1. Al3GaAs3Sb (space group Pm): rSCAN (remark: doubtful) electron effective mass 0.18 m0
2. alpha-mercurous molybdate, atomically thin sheet, layer number N = 1: LDA electron effective mass 0.49 m0
3. hexagonal bismuth telluroiodide (space group P6_3mc, #186), atomically thin sheet, 2-layer stack: r2SCAN+D3(BJ) electron effective mass 0.30 m0
4. rhombohedral CdHgZr2S6 (space group R32, #155): LDA electron effective mass 0.38 m0
5. monoclinic BiSb5Se2Te7 (space group Cm, #8), atomically thin sheet, 2-layer stack: LDA electron effective mass 0.10 m0
6. Hf2ZrS2Se4 (space group Cm), sheet, 1 layer: rev-vdW-DF2 (remark: doubtful) electron effective mass 0.34 m0
7. CdZnAsPS6 (space group P1): PBE+D3(BJ) electron effective mass 0.28 m0
8. monoclinic Y3ScGaInN6 (space group Cm, #8): GGA-PBE (remark: doubtful) electron effective mass 0.43 m0